Relaxed structures from a DFT study of these cases:
- N on Si's site with added H near the interface of nitrided SiO2 on Si(001)
- N on Si's site near the interface of nitrided SiO2 on Si(001)

They can include metastable forms and reference structures, such as a clean host or a free molecule. Learned potentials proposed many of the starting structures, and made any amorphous part.

A periodic cell (H6N10O79Si168, charge +2), relaxed in r2SCAN:
263
Lattice="12.1738 0 0 0 12.1738 0 0.1774 0.0424 29.7856" pbc="T T T"
O 0.754 5.772 0.142
O 4.865 9.848 0.179
O 7.215 2.59 0.321
Si 10.698 11.722 0.334
Si 1.612 0.289 0.366
Si 8.765 3.047 0.555
Si 4.039 5.385 0.558
Si 10.768 7.878 0.596
Si 6.364 10.368 0.611
Si 5.78 1.911 0.668
O 1.293 3.418 0.658
Si 8.489 6.992 0.732
Si 3.417 9.278 0.724
Si 0.081 6.345 1.562
Si 9.795 1.261 1.741
Si 1.412 2.21 1.754
Si 10.945 9.875 1.813
Si 4.857 3.665 1.91
Si 8.613 4.961 1.893
Si 3.764 7.293 1.883
Si 7.356 8.648 1.909
Si 6.108 0.038 2.011
Si 2.423 10.939 1.973
Si 11.642 1.849 3.113
Si 10.559 5.447 3.099
Si 1.845 6.761 3.129
Si 8.03 0.622 3.228
Si 6.739 4.323 3.209
Si 5.565 7.923 3.25
Si 3.081 2.973 3.259
Si 9.171 9.292 3.257
Si 0.598 10.307 3.25
Si 4.248 11.641 3.311
Si 0.038 0.03 4.539
Si 11.05 3.659 4.536
Si 2.432 4.89 4.491
Si 9.858 7.334 4.458
Si 7.379 2.477 4.553
Si 6.156 6.112 4.61
Si 1.258 8.512 4.593
Si 4.913 9.761 4.586
Si 3.704 1.25 4.696
Si 8.587 11.038 4.677
Si 9.202 3.097 5.916
Si 0.661 4.292 5.919
Si 4.274 5.497 5.885
Si 8.031 6.73 5.889
Si 11.607 7.928 5.928
Si 3.094 9.139 5.936
Si 1.84 0.626 5.961
Si 5.571 1.857 5.968
Si 6.741 10.377 5.966
Si 10.436 11.632 5.981
Si 6.134 0.013 7.331
Si 9.812 1.293 7.313
Si 1.265 2.481 7.291
Si 4.926 3.704 7.28
Si 8.6 4.929 7.299
Si 0.051 6.115 7.292
Si 3.698 7.308 7.287
Si 7.396 8.532 7.296
Si 11.023 9.762 7.297
Si 2.477 10.961 7.294
Si 7.978 0.643 8.643
Si 3.1 3.083 8.634
Si 5.537 7.918 8.641
Si 11.635 1.916 8.682
Si 6.739 4.335 8.653
Si 10.421 5.536 8.679
Si 1.876 6.718 8.662
Si 9.218 9.143 8.684
Si 0.669 10.356 8.66
Si 4.29 11.558 8.676
Si 0.059 0.036 9.971
Si 3.705 1.254 9.972
Si 7.381 2.487 9.97
Si 2.52 4.906 10.026
Si 1.254 8.532 10.038
Si 4.885 9.7 10.045
Si 8.553 10.974 9.995
Si 11.063 3.758 10.059
Si 6.141 6.153 10.067
Si 9.835 7.328 10.1
Si 1.877 0.66 11.323
Si 5.541 1.871 11.292
Si 9.214 3.112 11.327
Si 10.396 11.615 11.302
Si 7.979 6.731 11.432
Si 6.718 10.345 11.354
Si 0.743 4.348 11.453
Si 4.292 5.543 11.453
Si 11.691 7.931 11.508
Si 3.024 9.085 11.467
Si 6.092 0.034 12.626
Si 9.841 1.278 12.63
Si 1.339 2.462 12.724
Si 5.035 3.692 12.683
Si 8.669 4.896 12.745
Si 10.904 9.805 12.72
Si 2.456 11.011 12.702
Si 7.272 8.539 12.769
Si 0.29 6.156 12.957
Si 3.526 7.271 12.961
Si 7.961 0.677 13.858
Si 11.663 1.832 14.034
Si 3.198 3.161 14.005
Si 0.512 10.648 13.978
Si 4.27 11.645 14.032
Si 6.842 4.258 14.108
Si 9.107 9.191 14.13
Si 10.509 5.451 14.159
N 1.847 6.615 14.158
Si 5.468 7.949 14.255
H 0.88 9.085 14.599
Si 2.457 5.076 15.211
Si 8.503 11.149 15.315
Si 3.782 1.325 15.388
Si 7.428 2.367 15.376
Si 9.775 7.298 15.385
Si 11.037 3.564 15.512
Si 6.198 6.018 15.502
Si 1.377 7.88 15.516
Si 4.939 9.949 15.532
Si 12.192 0.095 15.602
Si 1.916 0.985 16.739
Si 5.767 1.317 16.654
Si 9.37 2.403 16.703
Si 0.877 3.963 16.655
Si 4.196 5.845 16.69
Si 7.928 6.981 16.75
H 11.46 9.351 16.666
Si 6.604 11.247 16.726
Si 10.094 12.158 16.714
Si 11.494 7.869 16.837
Si 3.253 8.853 16.774
O 7.234 8.492 17.016
O 3.954 7.412 17.072
O 1.492 2.523 17.186
O 0.763 4.955 17.934
H 5.586 1.885 18.015
O 2.346 12.191 17.993
O 9.03 3.215 18.12
O 4.091 5.096 18.132
N 9.946 11.265 18.22
N 2.96 9.466 18.385
O 0.412 10.525 18.355
N 7.164 10.797 18.367
Si 7.015 9.091 18.531
Si 1.954 10.82 18.792
Si 8.41 6.683 19.039
O 5.537 8.732 19.025
Si 8.473 11.635 19.106
Si 11.207 10.573 19.21
O 8.225 1.071 19.259
Si 11.211 7.441 19.266
O 8.11 8.273 19.423
Si 8.386 2.676 19.519
Si 0.837 5.199 19.54
O 7.151 5.803 19.513
Si 4.028 8.702 19.579
Si 3.773 5.539 19.685
N 9.955 6.201 19.667
O 0.438 6.767 19.762
O 6.903 3.254 19.874
O 3.669 7.147 19.863
N 10.989 9.005 20.033
O 2.326 4.919 20.083
O 11.858 4.299 20.223
O 1.972 11.043 20.384
O 11.321 11.715 20.37
Si 6.544 4.703 20.528
O 4.941 4.895 20.595
O 8.763 11.126 20.616
Si 10.362 4.769 20.696
N 9.386 3.283 20.802
O 3.99 9.577 20.938
Si 10.087 11.667 21.43
Si 2.901 10.569 21.631
Si 10.744 8.998 21.792
O 7.318 4.983 21.92
O 9.811 0.888 22.091
O 10.512 5.323 22.225
O 9.422 8.186 22.226
Si 9.294 2.39 22.329
O 3.488 11.921 22.278
O 10.513 10.487 22.415
O 12.04 8.444 22.583
O 2.135 9.712 22.744
O 7.828 2.231 23.029
O 5.839 0.49 23.082
O 10.372 3.003 23.343
Si 7.032 5.638 23.379
Si 10.991 4.48 23.537
O 5.435 5.522 23.453
O 7.428 7.203 23.515
Si 4.299 0.303 23.555
O 0.423 4.424 23.605
Si 0.94 9.093 23.621
Si 8.735 8.155 23.713
Si 6.975 1.214 23.99
O 2.888 5.24 24.003
O 3.843 1.757 24.146
O 8.391 9.639 24.294
O 7.785 4.771 24.521
O 7.923 0.066 24.563
Si 4.365 5.425 24.634
H 9.658 7.512 24.642
O 1.434 7.901 24.589
O 0.357 10.256 24.564
Si 1.569 4.635 24.718
O 4.133 11.381 24.735
O 10.362 5.043 24.906
O 10.286 11.436 25.08
O 6.174 1.942 25.235
Si 8.731 10.984 25.153
Si 4.617 2.448 25.43
O 4.658 4.07 25.475
O 4.518 6.779 25.503
O 1.878 3.29 25.55
Si 8.965 4.637 25.636
Si 11.659 10.911 25.743
O 1.081 5.646 25.858
O 5.346 9.383 25.89
Si 0.89 7.22 25.958
Si 4.344 10.645 26.144
O 9.05 3.139 26.244
O 11.493 7.448 26.215
Si 5.253 7.858 26.466
O 0.352 12.052 26.485
O 2.964 10 26.721
O 8.36 10.756 26.709
O 8.699 5.646 26.847
O 6.732 7.36 26.806
N 3.768 2.041 26.897
O 11.255 9.884 26.917
Si 2.287 2.93 27.078
O 1.685 7.772 27.238
O 4.846 11.743 27.245
O 9.209 8.192 27.253
Si 10.807 8.402 27.319
O 10.794 1.488 27.479
Si 8.14 7.006 27.487
Si 9.39 2.265 27.577
H 7.261 1.34 27.742
O 1.152 2.019 27.743
Si 2.855 8.733 27.737
Si 12.24 0.843 27.758
N 8.226 1.048 27.843
O 4.284 7.95 27.767
Si 4.206 0.842 28.045
O 2.339 4.242 28.056
Si 8.437 11.55 28.119
O 9.53 3.31 28.831
O 11.339 8.083 28.8
O 9.854 11.334 28.905
O 2.946 0.409 28.976
O 5.34 1.474 29.017
O 7.291 10.857 29.03
O 7.937 6.789 29.064
H 5.135 5.631 29.194
O 2.555 9.181 29.25
N 0.209 0.106 29.347
Si 2.096 4.7 29.608

A periodic cell (H6N10O79Si168, charge +1, net moment 1 μB), relaxed in r2SCAN:
263
Lattice="12.1738 0 0 0 12.1738 0 0.1774 0.0424 29.7856" pbc="T T T"
O 0.778 5.772 0.137
O 4.876 9.843 0.186
O 7.233 2.583 0.321
Si 10.71 11.726 0.334
Si 1.627 0.284 0.359
Si 8.78 3.05 0.548
O 1.319 3.412 0.65
Si 4.061 5.383 0.552
Si 10.789 7.883 0.591
Si 6.375 10.363 0.615
Si 5.794 1.909 0.657
Si 8.508 7.002 0.731
Si 3.427 9.276 0.728
Si 0.107 6.349 1.557
Si 9.819 1.27 1.746
Si 1.441 2.209 1.752
Si 10.968 9.88 1.815
Si 4.884 3.668 1.913
Si 8.641 4.968 1.891
Si 3.786 7.288 1.89
Si 7.377 8.65 1.924
Si 6.126 0.039 2.017
Si 2.442 10.943 1.981
Si 11.677 1.844 3.107
Si 10.594 5.446 3.088
Si 1.866 6.762 3.132
Si 8.054 0.628 3.223
Si 6.773 4.33 3.201
Si 3.111 2.97 3.258
Si 5.586 7.923 3.257
Si 9.199 9.299 3.258
Si 0.617 10.313 3.256
Si 4.269 11.64 3.316
Si 7.418 2.494 4.55
Si 11.105 3.66 4.528
Si 2.467 4.891 4.501
Si 9.902 7.334 4.456
Si 0.066 0.038 4.556
Si 6.192 6.111 4.62
Si 1.289 8.514 4.6
Si 4.943 9.762 4.599
Si 3.731 1.253 4.707
Si 8.624 11.049 4.681
Si 9.265 3.088 5.894
Si 0.703 4.291 5.929
Si 4.308 5.497 5.894
Si 8.079 6.728 5.878
Si 11.641 7.93 5.937
Si 3.121 9.144 5.945
Si 1.867 0.63 5.978
Si 5.611 1.879 5.953
Si 6.781 10.388 5.962
Si 10.47 11.636 6
Si 6.194 0.051 7.306
Si 9.859 1.308 7.335
Si 1.3 2.487 7.321
Si 4.952 3.702 7.3
Si 8.68 4.916 7.269
Si 0.098 6.117 7.306
Si 3.736 7.312 7.296
Si 7.458 8.538 7.281
Si 11.065 9.762 7.316
Si 2.506 10.963 7.312
Si 6.828 4.31 8.594
Si 5.6 7.933 8.603
Si 4.353 11.62 8.622
Si 8.026 0.644 8.657
Si 11.676 1.924 8.722
Si 3.122 3.093 8.681
Si 10.469 5.531 8.687
Si 1.917 6.723 8.681
Si 9.265 9.135 8.7
Si 0.707 10.342 8.695
Si 4.981 9.785 9.94
Si 0.096 0.03 10.001
Si 3.714 1.239 10.006
Si 7.405 2.486 9.979
Si 6.266 6.129 9.963
Si 8.624 10.979 10.011
Si 11.113 3.779 10.105
Si 2.552 4.929 10.076
Si 9.913 7.323 10.118
Si 1.317 8.522 10.086
Si 5.547 1.888 11.312
Si 9.235 3.105 11.338
Si 4.462 5.551 11.321
Si 3.188 9.198 11.33
Si 6.775 10.367 11.335
Si 10.46 11.575 11.349
Si 1.902 0.602 11.388
Si 8.029 6.735 11.406
Si 0.763 4.393 11.549
Si 11.74 7.895 11.57
Si 6.1 0.034 12.625
Si 9.855 1.254 12.631
Si 3.976 7.434 12.631
Si 1.321 2.438 12.731
Si 4.976 3.714 12.687
Si 8.589 4.87 12.739
Si 7.396 8.576 12.749
Si 11.029 9.786 12.781
Si 2.45 10.924 12.763
Si 0.165 6.136 13.152
H 2.784 7.022 13.394
Si 7.971 0.664 13.86
Si 3.102 3.261 14.03
Si 4.266 11.664 14.026
Si 11.67 1.749 14.055
Si 6.776 4.25 14.107
Si 9.19 9.181 14.113
Si 10.367 5.379 14.177
Si 5.625 8.031 14.194
Si 0.668 10.185 14.21
N 1.195 6.493 14.616
Si 2.205 5.128 15.298
Si 8.495 11.117 15.31
Si 3.727 1.366 15.369
Si 7.397 2.355 15.365
Si 9.716 7.258 15.403
Si 10.993 3.5 15.489
Si 6.11 6.033 15.465
Si 1.096 8.107 15.502
Si 4.893 9.941 15.522
Si 12.204 12.12 15.541
Si 5.723 1.309 16.627
Si 4.063 5.852 16.633
Si 1.852 0.929 16.718
Si 9.344 2.361 16.691
Si 0.798 3.875 16.71
Si 7.848 6.962 16.735
Si 3.118 8.835 16.724
Si 6.568 11.235 16.701
Si 10.1 12.129 16.698
Si 11.326 8.009 16.901
H 10.867 9.423 16.884
O 3.867 7.418 17.023
O 7.194 8.49 17.006
O 1.375 2.424 17.241
H 5.579 1.878 17.992
O 0.607 4.865 17.986
O 2.325 12.153 17.974
O 9.024 3.183 18.115
O 4.047 5.106 18.095
N 9.922 11.302 18.244
N 2.924 9.454 18.366
O 0.374 10.493 18.357
N 7.14 10.803 18.355
Si 6.987 9.098 18.514
Si 1.921 10.795 18.776
Si 8.36 6.686 19.027
O 5.513 8.732 19.016
Si 8.44 11.644 19.104
Si 11.171 10.567 19.212
O 8.172 1.075 19.291
Si 11.144 7.449 19.259
O 8.087 8.282 19.407
Si 8.357 2.677 19.511
O 7.086 5.845 19.537
Si 3.996 8.697 19.538
Si 0.77 5.196 19.56
Si 3.729 5.539 19.644
N 9.893 6.197 19.689
O 0.378 6.769 19.747
O 6.877 3.276 19.846
O 3.642 7.144 19.841
O 2.278 4.931 20.058
N 10.948 9.009 20.058
O 11.822 4.326 20.332
O 1.942 11.037 20.373
O 11.306 11.698 20.388
Si 6.489 4.71 20.509
O 4.885 4.879 20.569
O 8.73 11.133 20.62
Si 10.303 4.79 20.723
N 9.345 3.286 20.81
O 3.958 9.559 20.916
Si 10.059 11.662 21.428
Si 2.877 10.555 21.603
Si 10.713 9.003 21.797
O 7.26 4.961 21.917
O 9.798 0.884 22.1
O 9.399 8.179 22.241
Si 9.275 2.385 22.321
O 10.421 5.338 22.266
O 3.473 11.902 22.268
O 10.468 10.487 22.434
O 12.004 8.446 22.606
O 2.114 9.712 22.736
O 7.811 2.217 23.036
O 5.825 0.47 23.082
O 10.343 3.001 23.35
Si 7.002 5.629 23.367
Si 4.281 0.287 23.539
Si 10.946 4.484 23.546
O 5.402 5.536 23.456
O 7.403 7.192 23.52
O 0.381 4.444 23.619
Si 0.924 9.094 23.614
Si 8.714 8.138 23.719
Si 6.961 1.198 23.985
O 2.86 5.24 24.006
O 3.828 1.745 24.132
O 8.376 9.62 24.315
O 7.752 4.763 24.519
O 7.9 0.049 24.576
Si 4.338 5.421 24.634
O 1.432 7.906 24.588
O 0.353 10.255 24.573
Si 1.539 4.64 24.719
H 9.625 7.488 24.655
O 4.113 11.378 24.734
O 10.334 5.03 24.934
O 10.273 11.437 25.088
O 6.159 1.928 25.232
Si 8.72 10.972 25.155
Si 4.603 2.437 25.411
O 1.853 3.291 25.548
O 4.636 4.058 25.461
O 4.495 6.761 25.527
Si 8.926 4.627 25.635
Si 11.649 10.91 25.742
O 1.08 5.652 25.873
O 5.324 9.374 25.885
Si 0.887 7.228 25.953
Si 4.335 10.645 26.14
O 9.016 3.127 26.246
O 11.488 7.452 26.206
Si 5.236 7.852 26.471
O 0.344 12.05 26.487
O 2.957 10.014 26.739
O 8.359 10.744 26.717
O 6.716 7.37 26.823
N 3.76 2.033 26.885
O 8.654 5.628 26.855
O 11.241 9.886 26.921
Si 2.283 2.929 27.068
O 1.672 7.787 27.239
O 4.855 11.742 27.238
O 9.206 8.176 27.253
Si 10.802 8.398 27.313
O 10.795 1.493 27.481
Si 8.127 7.001 27.49
Si 9.385 2.261 27.571
H 7.265 1.32 27.693
O 1.153 2.02 27.746
Si 2.845 8.74 27.744
Si 12.241 0.845 27.755
N 8.227 1.04 27.843
O 4.271 7.955 27.775
Si 4.211 0.841 28.033
O 2.352 4.239 28.049
Si 8.443 11.544 28.12
O 9.535 3.31 28.823
O 11.344 8.081 28.792
O 9.861 11.341 28.91
O 2.955 0.398 28.965
O 5.341 1.48 29.008
O 7.302 10.848 29.036
O 7.939 6.794 29.073
H 5.157 5.629 29.187
N 0.22 0.107 29.347
O 2.554 9.181 29.262
Si 2.117 4.698 29.601

A periodic cell (H6N10O79Si168, charge -2), relaxed in r2SCAN:
263
Lattice="12.1738 0 0 0 12.1738 0 0.1774 0.0424 29.7856" pbc="T T T"
O 0.761 5.749 0.149
O 4.872 9.827 0.16
O 7.229 2.564 0.305
Si 10.698 11.71 0.344
Si 1.62 0.274 0.385
Si 8.775 3.034 0.56
O 1.314 3.383 0.645
Si 4.054 5.366 0.572
Si 10.782 7.855 0.607
Si 6.367 10.352 0.616
Si 5.794 1.898 0.684
Si 8.503 6.968 0.736
Si 3.428 9.258 0.732
Si 0.088 6.318 1.582
Si 9.803 1.244 1.743
Si 1.429 2.19 1.766
Si 10.954 9.855 1.811
Si 4.877 3.648 1.924
Si 8.629 4.94 1.9
Si 3.773 7.275 1.893
Si 7.361 8.625 1.902
Si 6.114 0.017 2.015
Si 2.435 10.915 1.977
Si 11.659 1.815 3.113
Si 10.575 5.415 3.108
Si 1.856 6.732 3.143
Si 8.04 0.594 3.23
Si 6.764 4.296 3.223
Si 3.1 2.949 3.268
Si 5.58 7.898 3.259
Si 9.179 9.259 3.253
Si 0.61 10.275 3.253
Si 4.259 11.614 3.32
Si 11.072 3.618 4.536
Si 2.449 4.86 4.507
Si 9.874 7.306 4.464
Si 0.053 12.169 4.543
Si 7.4 2.443 4.561
Si 6.181 6.085 4.617
Si 1.272 8.484 4.605
Si 4.929 9.736 4.598
Si 3.725 1.224 4.703
Si 8.592 11.003 4.672
Si 9.231 3.056 5.917
Si 0.674 4.248 5.929
Si 4.305 5.457 5.891
Si 8.052 6.703 5.902
Si 11.621 7.893 5.938
Si 3.113 9.105 5.948
Si 1.861 0.592 5.96
Si 5.598 1.814 5.98
Si 6.758 10.344 5.981
Si 10.443 11.582 5.973
Si 9.827 1.237 7.307
Si 1.277 2.432 7.301
Si 4.949 3.656 7.288
Si 8.648 4.892 7.293
Si 0.055 6.068 7.295
Si 3.737 7.267 7.287
Si 7.425 8.507 7.317
Si 11.026 9.725 7.305
Si 2.502 10.938 7.3
Si 6.153 12.15 7.359
Si 3.12 3.017 8.641
Si 6.788 4.29 8.628
Si 1.904 6.662 8.626
Si 0.687 10.325 8.641
Si 8.014 0.591 8.669
Si 11.64 1.843 8.681
Si 10.428 5.535 8.709
Si 5.565 7.893 8.656
Si 9.252 9.077 8.721
Si 4.315 11.499 8.705
Si 3.702 1.187 10.007
Si 7.407 2.453 9.976
Si 11.061 3.696 10.017
Si 2.539 4.848 10.005
Si 6.207 6.097 10.034
Si 1.302 8.493 9.957
Si 8.604 10.925 10.026
Si 0.081 12.156 10
Si 4.854 9.639 10.097
Si 9.973 7.338 10.191
Si 5.564 1.824 11.292
Si 9.227 3.107 11.344
Si 6.735 10.301 11.336
Si 1.892 0.552 11.393
Si 0.726 4.254 11.383
Si 4.368 5.489 11.368
Si 8.033 6.724 11.399
Si 10.44 11.544 11.363
Si 2.953 8.989 11.532
Si 11.996 7.994 11.699
Si 9.866 1.261 12.622
H 1.176 8.477 12.552
Si 6.106 12.157 12.622
Si 1.362 2.421 12.713
Si 5.046 3.653 12.661
Si 8.715 4.924 12.769
Si 7.259 8.498 12.762
Si 11.002 9.806 12.85
Si 2.379 10.893 12.804
Si 0.461 6.043 12.888
Si 3.461 7.075 12.88
N 2.106 6.126 13.631
Si 7.977 0.664 13.847
Si 11.662 1.86 14.041
Si 3.235 3.093 14.02
Si 4.269 11.57 14.003
Si 6.833 4.284 14.094
Si 10.611 5.511 14.137
Si 9.106 9.178 14.102
Si 5.402 7.916 14.183
Si 0.593 10.379 14.331
Si 2.474 5.08 15.047
Si 7.415 2.377 15.339
Si 8.525 11.141 15.313
Si 3.772 1.241 15.352
Si 9.817 7.332 15.398
Si 11.033 3.612 15.48
Si 6.136 6.048 15.496
Si 4.894 9.893 15.523
Si 12.182 0.132 15.562
Si 1.112 8.476 15.609
Si 5.758 1.293 16.598
Si 0.904 4.032 16.552
Si 4.071 5.962 16.615
Si 10.101 0.053 16.701
Si 1.876 1.034 16.718
Si 9.357 2.443 16.661
Si 7.915 6.998 16.682
Si 6.592 11.227 16.661
Si 3.063 8.981 16.771
Si 11.341 8.214 16.925
O 7.216 8.504 17.002
O 1.544 2.61 17.125
O 3.75 7.498 17.056
H 10.594 9.495 17.115
O 0.772 5.015 17.858
O 2.279 0.13 18.044
H 5.582 1.853 17.966
O 8.993 3.237 18.105
O 4.031 5.199 18.081
N 7.161 10.824 18.341
N 9.937 11.433 18.277
N 2.989 9.598 18.441
O 0.389 10.584 18.418
Si 7.015 9.121 18.503
Si 1.936 10.906 18.81
Si 8.388 6.715 18.971
O 5.553 8.764 19.056
Si 8.43 11.697 19.095
Si 11.149 7.514 19.216
Si 11.167 10.633 19.221
O 8.128 1.12 19.316
O 8.115 8.303 19.397
Si 8.337 2.72 19.493
Si 0.802 5.266 19.451
O 7.106 5.878 19.489
Si 3.727 5.633 19.623
Si 4.03 8.785 19.564
N 9.906 6.231 19.663
O 0.371 6.815 19.726
O 6.865 3.322 19.863
O 3.646 7.233 19.873
O 2.282 5.011 20.049
N 10.938 9.061 20.067
O 11.833 4.341 20.151
O 1.959 11.125 20.421
O 11.296 11.728 20.44
Si 6.491 4.779 20.477
Si 10.344 4.813 20.641
O 4.89 4.968 20.553
O 8.703 11.17 20.618
N 9.356 3.318 20.787
O 4.001 9.624 20.971
Si 10.024 11.683 21.437
Si 2.893 10.604 21.624
Si 10.698 9.036 21.788
O 7.276 5.034 21.886
O 9.757 0.904 22.117
O 10.53 5.335 22.195
Si 9.272 2.422 22.293
O 9.403 8.182 22.256
O 3.476 11.948 22.316
O 10.411 10.504 22.453
O 11.996 8.494 22.606
O 2.122 9.75 22.753
O 7.814 2.273 23.042
O 5.843 0.509 23.103
O 10.357 3.018 23.322
Si 7.021 5.651 23.352
Si 10.992 4.487 23.494
O 5.427 5.505 23.465
O 7.39 7.22 23.54
Si 4.303 0.318 23.57
O 0.425 4.409 23.603
Si 0.923 9.123 23.608
Si 8.707 8.166 23.724
Si 6.984 1.243 23.994
O 2.887 5.24 24.02
O 3.85 1.773 24.168
O 8.358 9.65 24.314
O 7.795 4.783 24.489
O 7.927 0.09 24.575
Si 4.364 5.426 24.644
O 1.421 7.918 24.572
O 0.36 10.273 24.587
Si 1.56 4.635 24.719
H 9.607 7.524 24.675
O 4.15 11.399 24.758
O 10.373 5.05 24.878
O 10.279 11.437 25.11
Si 8.72 10.995 25.159
O 6.182 1.962 25.252
Si 4.624 2.458 25.45
O 4.654 4.082 25.505
O 4.525 6.788 25.501
O 1.874 3.297 25.563
Si 8.975 4.645 25.6
O 1.069 5.658 25.847
Si 11.656 10.914 25.763
Si 0.883 7.235 25.937
O 5.354 9.389 25.903
O 9.059 3.153 26.234
O 11.488 7.459 26.208
Si 4.354 10.653 26.159
Si 5.26 7.86 26.471
O 0.347 12.058 26.5
O 2.976 10.005 26.733
O 8.344 10.761 26.713
O 8.709 5.66 26.808
O 6.736 7.364 26.82
N 3.77 2.042 26.91
O 11.264 9.883 26.939
Si 2.288 2.934 27.09
O 1.687 7.782 27.215
O 9.213 8.198 27.266
Si 10.812 8.398 27.332
O 4.856 11.747 27.261
O 10.8 1.503 27.476
Si 8.152 7.001 27.487
Si 9.392 2.276 27.571
O 1.152 2.023 27.746
Si 2.857 8.73 27.74
Si 12.239 0.847 27.777
N 8.232 1.053 27.828
H 7.266 1.351 27.767
O 4.283 7.942 27.763
Si 4.209 0.844 28.062
O 2.343 4.248 28.059
Si 8.438 11.555 28.124
O 9.525 3.317 28.825
O 11.351 8.05 28.8
O 9.862 11.338 28.892
O 2.943 0.403 28.972
O 5.345 1.478 29.021
O 7.293 10.864 29.033
O 7.962 6.748 29.056
H 5.128 5.605 29.187
O 2.558 9.162 29.252
N 0.212 0.102 29.352
Si 2.11 4.686 29.626
